Task: estimate the DFT-r2SCAN result for TiNbCu [P21/m].
Answer: mean Bader charge (Ti) 1.10 e, mean Bader charge (Nb) -0.19 e and mean Bader charge (Cu) -0.91 e